DFT results

r2SCAN+rVV10//rev-vdW-DF2 predicts that SiH₄* → SiH₃* + H* on CoSi₂(111), Si-terminated, 6.3 CH₂CHCH₂ nm⁻² precoverage (1.12 nm² cell) (remark: the same calculation in rev-vdW-DF2 missed its lab check on clean surfaces' barriers; the surface itself rearranges; the barrier may be too high, as the path starts above the reactants' lowest state; the layer rearranges into a higher form than its reference, and a lower one may exist; the search may have missed a lower arrangement of the layer; the barrier may be too low, as DFT didn't follow the whole path) has an activation barrier from the adsorbed reactant of 2.46 eV.
r2SCAN+rVV10//rev-vdW-DF2 predicts that CH₂C* → CH₂* + C* on aluminum/copper-terminated θ-CuAl₂(101) (remark: the same calculation in rev-vdW-DF2 missed its lab check; the surface itself rearranges) has an activation barrier from the adsorbed reactant of 1.68 eV.
rev-vdW-DF2 predicts that the dissociation of adsorbed NH₃ into adsorbed NH₂ and H on Ir(211) at an EtCp precoverage of 1.6 nm⁻² (1.82 nm² cell) (remark: this method missed its lab check on clean surfaces' barriers) has an activation barrier from the adsorbed reactant of 0.89 eV and a reverse activation barrier from the separately adsorbed products of 1.64 eV.
RPBE//rev-vdW-DF2 predicts that the elementary step Ru(CO)₅* → Ru(CO)₄* + CO* on Ru(0001) in the presence of 7.5 preadsorbed CO per nm² (1.59 nm² cell) (remark: a ligand is bound by another atom than usual; an adsorbed state may be short-lived; the saddle has no imaginary mode on a rigid slab) has an activation barrier from the adsorbed reactant of 0.14 eV.